hexagonal K3Mo2Br9 in P6_3/m by hybrid DFT (HSE06) => optical dielectric constant 3.37, refraction index 1.83, n_max − n_min 0.088, electronic zero-frequency reflectivity R(0) 0.087, electronic dipole polarizability 46.1 Å³ per formula unit